Calculated properties

a-SiC:H (42 at.% H, Si₄₀C₄₄H₆₀), reaction Si-CH3 + H2S → Si-SH + CH4 of one molecule with one Si-CH3 bond, at one typical 1.88 Å bond of the attacked SiC4 unit, leaving-group C attached to 3 H and 1 Si, its other bonds at 106°, 108° and 120° to this one | PBE0-D3(BJ) on r2SCAN+rVV10 geometries (remark: barely checked against measurements; the glass is a bond-switching model; probably about 0.2 eV too low, to judge by coupled cluster on molecules) | saddle-point energy (isolated molecule + pristine glass taken as zero) 2.03 eV | reaction barrier measured from the molecule's most stable state beside the bond 1.75 eV